Within RPBE//rev-vdW-DF2, the Langmuir–Hinshelwood step cyclo[C(C(CH)(CH3))CHCHC(CH3)CHCH](a) + O(a) → cyclo[C(C(C)(CH3))CHCHC(CH3)CHCH](a) + OH(a) over Ru(0001) (remark: not checked against measurements) is found to have a reaction energy (each species adsorbed separately) of 0.44 eV. An H atom (of a hydroxyl; nearest O at 1.035 and 1.48 Å; its O has Ga at 1.86 Å (which has 5 O), In at 2.17 Å (6 O)) at interstitial H (charge +1; as a hydroxyl; nearest metals Ga at 2.3 Å, Zn at 2.6 Å, In at 2.8 Å, In at 2.9 Å and In at 3.0 Å) in amorphous InGaZnO4 was studied in LAK on r2SCAN geometries (remark: such values missed their lab check, which had only other elements; a learned potential made the glass; includes a lasting rearrangement of the glass), where its quadrupole coupling C_Q of ²H equals 0.124 MHz and its field-gradient asymmetry η equals 0.08. Within PBEsol on HSE06 geometries, a vacancy–N defect pair (V_Ga–N_As) in gallium arsenide (charge -2, spin 1/2, about C1 symmetry, nucleus: As with 3 Ga at 2.43 to 2.47 Å, 3.52 Å from the atom with the most spin) (remark: the isotropic part lacks core polarization; in a test radical the isotropic part was over 25% off the all-electron value) is found to have an isotropic ⁷⁵As hyperfine coupling a of 275 MHz and an axial ⁷⁵As hyperfine coupling b (A∥ = a + 2b) of 55.8 MHz. Within HSE06 on r2SCAN geometries, a Zn atom (bonded to 4 O; 3.62 Å from the defect) at an O vacancy (charge 0; the missing O was bonded to 2 In and 2 Ga; nearest metals Ga at 1.5 Å, Ga at 1.7 Å, In at 2.3 Å, In at 2.4 Å and Ga at 3.4 Å) in a-In–Ga–Zn–O with cation ratio In:Ga:Zn = 4:1:1 (remark: such values missed their lab check; a learned potential made the glass; the structure isn't a minimum in HSE06; the sign means little, as η is near 1) is found to have a quadrupole coupling C_Q of ⁶⁷Zn of -25.3 MHz. The (112) coherent twin boundary in tantalum (space group Im-3m) (after lateral sliding from ideal registry, at +3% strain along the plane normal, accounting for work done against the constant tensile load) was studied in LDA on r2SCAN geometries (remark: not checked against measurements), where its fault energy equals 250 mJ/m². the reaction Al(acac)(CH3)* → Al(acac)* + CH3* on Al-terminated RuAl(100) (acac: acetylacetonate) was studied in harmonic transition-state theory on optB88-vdW//rev-vdW-DF2 (remark: the same calculation in rev-vdW-DF2 missed its lab check on barriers), where its log10 of the forward rate constant in s⁻¹ (200 °C) equals -4.5, its log10 of the forward rate constant in s⁻¹ (300 °C) equals -1.5, its log10 of the forward rate constant in s⁻¹ (400 °C) equals 0.6 and its log10 of the backward rate constant in s⁻¹ (300 °C, per site at unit coverages) equals 3.8. the gas-phase dissociative electron attachment e⁻ + SnMeI → SnI + CH3⁻ was studied in CCSD(T)//ωB97X-D3(BJ) (remark: not checked against measurements), where its thermochemical threshold energy at 0 K equals 2.24 eV. Ga on Si's site next to Ga on Si's site in diamond cubic Si (space group Fd-3m) (charge 0, atom: Si with 3 Si at 2.34 to 2.37 Å and 1 Ga at 2.36 Å, 2.4 Å from the defect) was studied in r2SCAN ΔSCF (remark: such values missed their lab check; one k-point can split like atoms by about 0.3 eV; the frozen core may make Si's shifts 10 to 20% too large), where its core-level Si 2p binding-energy shift (relative to the perfect crystal) equals -0.31 eV, its initial-state part of the Si 2p shift (relative to the perfect crystal) equals -0.24 eV and its final-state (screening) part of the Si 2p shift (relative to the perfect crystal) equals -0.07 eV.